PtCu3 (space group Pm-3m) / GGA-PBEsol / mean density of states in a window of roughly ±0.2 eV centred on EF 0.458 states/eV per atom
PdPtS2 (space group P-3m1) / GGA-PBEsol / mean density of states in a window of roughly ±0.2 eV centred on EF 0.418 states/eV per atom
Pb2SbAuTe5 (space group P3m1) / r²SCAN / mean density of states in a window of roughly ±0.2 eV centred on EF 0.611 states/eV per atom
MgMnAs2 (space group R3m), at the lattice parameters of MgIrAs2 / GGA-PBE / mean density of states in a window of roughly ±0.2 eV centred on EF 0.335 states/eV per atom / avg. Fermi velocity vF 4.931 10⁵ m/s / spin polarization near the Fermi level 90.16 % / highest spin magnetic moment among all atomic sites 3.146 μB
ZrHfCN (space group Cm), +3% isotropic strain within the (010) plane / r²SCAN / mean density of states in a window of roughly ±0.2 eV centred on EF 0.247 states/eV per atom / energy relative to the unstrained structure 36.76 meV/atom / mean biaxial stress (tension positive) 15.41 GPa
AgCuAl4 (space group P4/mmm) / rSCAN / mean density of states in a window of roughly ±0.2 eV centred on EF 0.306 states/eV per atom
CoNiCu (space group P3m1), +0.75% isotropic strain within the (10-10) plane / DFT-LDA / mean density of states in a window of roughly ±0.2 eV centred on EF 1.050 states/eV per atom / avg. Fermi velocity vF 2.974 10⁵ m/s / spin polarization near the Fermi level -63.53 % / highest spin magnetic moment among all atomic sites 1.446 μB / energy relative to the unstrained structure 1.390 meV/atom / mean biaxial stress (tension positive) 2.874 GPa
Fe2Ni4GeSi (space group P4/mmm), -1% biaxial strain in the (001) plane / DFT-LDA / mean density of states in a window of roughly ±0.2 eV centred on EF 1.134 states/eV per atom / spin polarization near the Fermi level -57.51 % / highest spin magnetic moment among all atomic sites 2.036 μB / energy relative to the unstrained structure 1.273 meV/atom / mean biaxial stress (tension positive) -2.564 GPa